When the (001) surface of Cd(BF4)I [C2] (atoms: as cut, against: CdTe) is calculated with band alignment (HSE06, as a correction to r2SCAN+rVV10), the barrier for electrons from CdTe by HSE06 is 0.31 eV, the barrier for holes from CdTe by HSE06 is 2.05 eV and the limiting barrier from CdTe by HSE06 is 0.31 eV.